Calculated properties

PBEsol on r2SCAN geometries gives a substitutional Al dopant (Al_Ag) in Ag (space group Fm-3m, No. 225) (remark: not checked against measurements) a dissolution energy of Al, referenced to bulk Al of -0.64 eV.
TASK predicts that interstitial hydrogen near the SiO2/Si(001) heterointerface (site in a-SiO2 at 0.4 Å from interface no. 1, bound to 1 O in the +1 state and to 1 Si in the -1 state) (remark: one site in one model; the same calculation in HSE06 missed its lab check) has a +1/-1 trap level above the silicon valence band edge of 0.54 eV.
r2SCAN ΔSCF gives an O atom (neighbours Ga at 1.80 Å (which has 4 O), Ga at 2.00 Å (5 O), In at 2.15 Å (6 O); 3.67 Å from the defect) at an O vacancy holding one H (charge -1; as H on metal; the missing O was bonded to 1 In, 2 Ga and 1 Zn; nearest metals Ga at 1.7 Å, Zn at 2.1 Å, In at 2.3 Å, Ga at 2.6 Å and Ga at 3.4 Å) in amorphous InGaZnO_x (In/Ga/Zn molar ratio 1/4/1) (remark: not checked against measurements; a learned potential made the glass; metals trap two of the electrons, and in HSE06 such forms are almost never as stable as charge +1; includes a lasting rearrangement of the glass; without the cell's charged background, about 0.2 eV higher per unit of positive charge) an O 1s XPS binding energy shift vs. the mean over O atoms in the defect-free film of -0.49 eV.
r2SCAN molecular dynamics gives one impact of a neutral 35 eV Ar atom on clean (100) surface of Si0.5Ge0.5 with a p(2×2) arrangement of buckled dimers (incident along the normal, aimed at a point 0.1 Å from the highest Si atom, on a line that passes 0.10 Å from Si 0.9 Å below the top and 1.97 Å from Ge 3.1 Å below the top, slab at 0 K) (remark: the slab is thin for this impact; one trajectory, not a mean) a kinetic energy of the atoms remaining in or on the target in the last MD frame (321 fs) of 5.36 eV, an increase in potential energy at the end of the 321 fs run of 19.45 eV and an energy transferred to the surrounding solid, modelled by damping, over the full 321 fs trajectory of 8.29 eV.
PBEsol at r2SCAN's lattice predicts that the complex formed by Hf on the Ge site and Si on the Ge site (Hf_Ge–Si_Ge) in quartz-type GeO2 (C1 geometry, q = 0) has an average distance between the defect Si atom and 4 neighboring O atoms of 1.633 Å.
RPBE predicts that fcc Cu with Si at its Σ7 (111) twist grain boundary (solute concentration per unit boundary area: 0.86 nm⁻²) (remark: the same calculation in r2SCAN missed its lab check) has a segregation energy at the most stable site, relative to the most stable site in bulk Cu (negative = bound) of -0.09 eV.
PW6B95-D3(BJ)//ωB97X-D3(BJ) predicts that the gas-phase silylation Co(Me-amd)2 + Si2H6 → Co(Me-amd)(SiH3) + SiH3N(C(CH3)(NCH3))(CH3) (Me-amd: N,N'-dimethylacetamidinate) (remark: not checked against measurements) has a ΔH of reaction at 298 K of 67.1 kJ/mol.
DD-r2SCAN gives Co on the La site (Co_La) in hexagonal La2O3 (space group P-3m1, No. 164) (net spin moment: 2 μB for charge -2, 1 μB for charge -3) (remark: it has rearranged away from the named sites; the host itself traps this carrier about as well) a (2−/3−) CTL above the VBM of 5.57 eV and a (2−/3−) CTL below the CBM of 0.47 eV.